Computed values

We ran r²SCAN on the (010) surface plane of ordered LaGa₀.₅Al₂.₅ (space group Amm2, no. 38) (13.2 Å thin film) (remark: doubtful) and found that its density of states within about 0.2 eV of the Fermi level is 0.465 states/eV per atom.
We ran GGA-PBEsol on the (100) surface plane of ordered Cd₀.₄Zn₀.₆S₀.₈Se₀.₂ (space group I4̄m2, no. 119) (5.9 Å thin film) and found that its mean distance to the nearest neighbour is 2.348 Å, its distance between the film's outermost nuclei is 4.304 Å and its shortest distance between two atoms is 2.279 Å.
When a substitutional Au impurity at the Be site in BeCdSe₂ (space group Pmn2₁, no. 31) (1 of 8 replaced) is calculated with GGA-PBEsol, the substitution energy is 2.4 eV.
When the (010) surface of Na2HOBr (space group P21/m) (3.7 Å film) is calculated with HSE, the theoretical smallest direct gap is 4.985 eV.
When a substitutional vanadium impurity at the Ti site in TiMoGe₄ (space group C2/m, no. 12) (1 of 6 replaced) is calculated with HSE, the density of states within about 0.4 eV of the Fermi level is 0.269 states/eV per atom.
When a substitutional Ni impurity at the Si site in Ru₂Si (space group Pnma, no. 62) (1 of 8 replaced) is calculated with HSE, the substitution energy is 2.8 eV.
We ran GGA-PBEsol on Ag₂GeSbS₄ (space group Pmn2₁, no. 31) and found that its lowest optical phonon at the zone centre (negative if imaginary) is 39.56 cm⁻¹.
When the (100) surface of CaTi2WO8 (space group C2/m) (10.5 Å film) is calculated with HSEsol+SOC, the theoretical band gap is 3.2 eV.
We ran r²SCAN on a substitutional In impurity at the Sn site in MgCo₂Sn (space group P4/mmm, no. 123) (1 of 8 replaced) and found that its substitution energy is -0.2 eV.
When Fe₂Pt₃Al (space group Cmmm, no. 65) is calculated with GGA-PBEsol, the lowest optical phonon at the zone centre (negative if imaginary) is 64.93 cm⁻¹.
We ran HISS on the (100) surface of Fe3Al2 (space group Fdd2) (8.6 Å film) and found that its theoretical band gap is 0.0 eV.
We ran r2SCAN+rVV10+SOC on SnPb3Se2Te2 (space group Fmm2) and found that its energy of formation is -0.4 eV/atom.
We ran HSE on B₅N₃P₂ (space group Imm2, no. 44) and found that its theoretical widest gap near the Fermi level is 0.766 eV and its theoretical gap between filled and empty levels is 0.766 eV.
We ran GGA-PBEsol on a substitutional Ir impurity at the Nb site in BaNb₂O₆ (barium metaniobate) (space group Pbam, no. 55) (1 of 8 replaced) and found that its net spin moment of the cell is 2 μB and its largest spin moment on one atom is 0.846 μB.
We ran HISS on the (101̄0) surface plane of In₃Se (space group R3̄m, no. 166) (3.4 Å thin film) (remark: doubtful: it includes the strain energy of another functional's geometry) and found that its surface energy is 0.3 J/m2.
We ran HSE on the (100) surface plane of CaPtAuAl₂ (space group P4/nmm, no. 129) (4.3 Å thin film) (remark: doubtful: it includes the strain energy of another functional's geometry) and found that its surface energy is 1.0 J/m2.